According to harmonic transition-state theory on r2SCAN+rVV10//rev-vdW-DF2, the surface reaction MoO$_2$F$_2$(ads) + SiH$_3$(ads) → MoO$_2$F(ads) + SiH$_3$F(ads) on Mo(110) (remark: the same calculation in rev-vdW-DF2 missed its lab check on barriers; only an estimate, as no saddle converged) has a common logarithm of the rate constant of the forward reaction in s⁻¹ per site, at 200 °C and unit coverages of 7.4, a common logarithm of the rate constant of the forward reaction in s⁻¹ per site, at 300 °C and unit coverages of 8.3, a common logarithm of the rate constant of the forward reaction in s⁻¹ per site, at 400 °C and unit coverages of 8.9 and a 300 °C reverse rate constant per site at unit coverages, log10(k/s⁻¹) of 3.5.

At the harmonic transition-state theory on RPBE//rev-vdW-DF2 level, the reaction RuCp2* + H* → Ru(Cp)* + CpH* on Ru(10-11) (remark: the path may rise further; a lower path, on which other bonds change too, may exist; only an estimate, as no saddle converged) shows a common logarithm of the rate constant of the forward reaction in s⁻¹ per site, at 200 °C and unit coverages of -3.2, a common logarithm of the rate constant of the forward reaction in s⁻¹ per site, at 300 °C and unit coverages of -0.4, a common logarithm of the rate constant of the forward reaction in s⁻¹ per site, at 400 °C and unit coverages of 1.6 and a 300 °C reverse rate constant per site at unit coverages, log10(k/s⁻¹) of -15.2.

According to harmonic transition-state theory on r2SCAN+rVV10//rev-vdW-DF2, the reaction CHCCHCHCHC* → CHCCH* + CHCHC* on Rh(211) (remark: the same calculation in rev-vdW-DF2 missed its lab check on barriers; the slab's lower magnetic state isn't used) has a log10(k$_1$/s⁻¹), forward step, T = 200 °C of -0.1, a log10(k$_1$/s⁻¹), forward step, T = 300 °C of 2.2, a log10(k$_1$/s⁻¹), forward step, T = 400 °C of 3.9 and a 300 °C reverse rate constant per site at unit coverages, log10(k/s⁻¹) of 1.6.

According to harmonic transition-state theory on RPBE//rev-vdW-DF2, *CH$_3$NCH$_2$ → *CH$_3$NCH + *H over Ir(111) has a log10(k$_1$/s⁻¹), forward step, T = 200 °C of 8.6, a log10(k$_1$/s⁻¹), forward step, T = 300 °C of 9.5, a log10(k$_1$/s⁻¹), forward step, T = 400 °C of 10.2, a 300 °C reverse rate constant per site at unit coverages, log10(k/s⁻¹) of 4.3 and a log₁₀ of the surface reaction probability per collision from the gas phase at 300 °C of -2.1.

At the harmonic transition-state theory on rev-vdW-DF2 level, the decomposition of surface-bound SiF$_2$N(CH$_3$)$_2$ to surface-bound N(CH$_3$)$_2$ and SiF$_2$ on silicon-terminated C54-TiSi$_2$(111) (remark: this method missed its lab check on barriers) shows a log10(k$_1$/s⁻¹), forward step, T = 200 °C of 5.6, a log10(k$_1$/s⁻¹), forward step, T = 300 °C of 7.1, a log10(k$_1$/s⁻¹), forward step, T = 400 °C of 8.1 and a 300 °C reverse rate constant per site at unit coverages, log10(k/s⁻¹) of 11.0.